Formula & Symmetry & System & Theory & Remark & Result \\
\hline
LaRu2Ga2B & P4/mmm & neutral Ga vacancy, 24-atom cell, from the pure elements & r2SCAN & - & defect formation enthalpy ΔH$_{f}$ 2.70 eV \\
(001)-oriented scheelite-type SrZnF$_{4}$ surface & - & d$_{slab}$ = 8.7 Å & LDA & doubtful: it includes the strain energy of another functional's geometry & specific surface energy 0.72 J/m² \\